Simulation summary

Formula; System; Method; Remark; Zr 3d5/2 core-electron binding energy (CEBE) from the adsorbate-free substrate's vacuum level on a scale anchored to one measured line [eV]
surface-hydroxylated m-ZrO2(-111) (4.5 OH_br/nm²); "surface Zr atom (bonded to 6 O, and to O of the adsorbate; 1.7 Å below the adsorbate-free surface's top heavy atom) beside reacted BuPO3H2 (split into C4H10O3P (on Zr) and H (on O)), θ = 0.75 nm⁻²"; r²SCAN ΔSCF on r²SCAN+rVV10 geometries; "its lab check passed, but had no case like this; its calibration, in a metal, may not carry over; other products may be lower; less sure for a transition metal in a compound"; 186.21